bare InP(110), surface In atom (bonded to 2 P, and to N of the adsorbate; 0.7 Å below the adsorbate-free surface's top heavy atom) beside reacted NF3 (split into N (on In and P), 2 × F (on P) and F (on In)), coverage 0.68 per nm²; HSE06 ΔSCF on r2SCAN+rVV10 geometries (remark: its lab check passed, but had no case like this; other products may be lower); core-level In 3d5/2 binding-energy shift (relative to the substrate's own line) 0.82 eV